Q: What does MACE-MPA-0 (machine-learned potential) give for Na3LiO2 (Ibam)?
A: The incompressibility is 34 GPa.

Task: estimate the PBE+D3(BJ) result for Ga2In2Se3Te (P3m1) (remark: doubtful).
Answer: elastic tensor component C44 9.26 GPa and Voigt-Reuss-Hill Poisson ratio ν_VRH 0.297

Task: estimate the SevenNet-l3i5 (machine-learned potential) result for the Ru2PAs (010) surface (Pmc21) (6.5 Å film).
Answer: E_surf 1.58 J m-2

Q: What does DFT-PBE give for the AlZnPdSc (110) surface (F-43m) (6.8 Å film)?
A: The E_surf is 1.18 J m-2.

Task: estimate the DFT-PBEsol result for tin replacing gallium in AlGaAsSb (P3m1) (1 in 9) (remark: doubtful: it includes the strain energy of another functional's geometry).
Answer: ΔE_sub 0.62 eV

Q: What does DFT-PBEsol give for the CuSrO2 (001) surface (Cmcm) (5.9 Å film)?
A: The mean NN distance is 2.022 Å, the slab thickness between the outermost nuclei is 3.925 Å and the separation of the closest pair of atoms is 1.840 Å.

Q: What does MACE-MPA-0 (machine-learned potential) give for a neutral Cd-on-Sn antisite in Cd2SnO4 (Pbam) (28-atom cell, from the pure elements)?
A: The formation energy is 4.61 eV.

Task: estimate the DFT (LDA) result for AlMoTi2 (Fm-3m) (remark: doubtful: it includes the strain energy of another functional's geometry).
Answer: heat of formation -0.35 eV atom⁻¹

Task: estimate the rSCAN result for the (001) surface of AlN (Fm-3m) (6.1 Å film).
Answer: EA 1.37 eV
In the lab, AlN (wurtzite, P63mc) shows an electron affinity of 1.9 eV (298 K).

Task: estimate the PBE+D3(BJ) result for the RbCsH2 (11-20) surface (R-3m) (4.4 Å film).
Answer: IP 2.89 eV

Q: What does DFT (r2SCAN) give for TiZrPbSrO6 (I-4) (remark: doubtful: the cell and its end members may not have kept one structure)?
A: The energy relative to the composition-weighted average of Sr2ZrTiO6 and Pb2ZrTiO6 in their I4/m forms is -0.671 meV per atom.

Q: What does DFT-PBE give for VAlC2 (P3m1)?
A: The lattice parameter a is 3.379 Å and the lattice parameter c is 9.224 Å.

Q: What does DFT-PBE give for a neutral Mo-on-Cr antisite in WMo2CrN4 (P-3m1) (32-atom cell)?
A: The electronic DOS in a window of about ±0.4 eV centered on the Fermi energy is 0.481 states/eV per atom.

Q: What does DFT (r2SCAN) give for SiC (C2)?
A: The electronic DOS in a window of about ±0.4 eV centered on the Fermi energy is 0.186 states/eV per atom.

Task: estimate the DFT-PBEsol result for a neutral Sb vacancy (site 2 of 2) in Ga5As3Sb2 (Cm) (30-atom cell).
Answer: average outward movement of the atoms coordinating the defect site -0.332 Å and largest displacement magnitude among host-lattice atoms 0.642 Å

Q: What does HSE06@PBE give for a sheet of Bi2S3 (R-3m) (1 layer)?
A: The calculated band gap Eg is 1.72 eV.
In experiments on bulk Bi2S3 (phase not stated), the band gap is 1.3 eV (direct, approximate).